Simulation summary

At the DFT (r2SCAN) level, an In atom (with a share of the trapped electrons; neighbours O at 2.14, 2.19, 2.24 and 2.38 Å; nearest metal Zn at 2.84 Å; 1.81 Å from the defect) at an O vacancy holding one H (charge -1; as H on metal; the missing O was bonded to 2 In and 2 Zn; nearest metals Zn at 1.8 Å, In at 1.8 Å, Zn at 2.3 Å, In at 2.3 Å and Zn at 3.3 Å) in a-In-Zn-O (cation ratio In:Zn = 2:1) (remark: such values missed their lab check, which had only other elements; a learned potential made the glass; the structure isn't a minimum in HSE06; it may ionize in a larger cell; metals trap two of the electrons, and in HSE06 such forms are almost never as stable as charge +1) shows a quadrupole coupling C_Q of ¹¹⁵In of 282 MHz and a field-gradient asymmetry η of 0.43.
At the HSE06 on r²SCAN geometries level, an In atom (bonded to 6 O; 3.50 Å from the defect) at an O vacancy (charge +2; the missing O was bonded to 3 In and 1 Zn; nearest metals In at 2.2 Å, In at 2.3 Å, Zn at 2.7 Å, In at 2.7 Å and In at 3.4 Å) in amorphous In-Zn oxide (In:Zn = 5:1) (remark: such values missed their lab check, which had only other elements; a learned potential made the glass) shows a quadrupole coupling C_Q of ¹¹⁵In of -86 MHz.
At the DFT (r2SCAN) level, an In atom (bonded to 5 O; to 6 O without the defect; 3.92 Å from the defect) at an O vacancy holding two H (charge +2; as one H on metal and a hydroxyl; the missing O was bonded to 1 In and 2 Ga; nearest metals Ga at 1.8 Å, Ga at 2.0 Å, In at 2.6 Å, In at 3.3 Å and In at 3.3 Å) in a-In-Ga-O (cation ratio In:Ga = 2:1) (remark: such values missed their lab check, which had only other elements; a learned potential made the glass; includes a lasting rearrangement of the glass; the sign means little, as η is near 1) shows a quadrupole coupling C_Q of ¹¹⁵In of 95 MHz and a field-gradient asymmetry η of 0.92.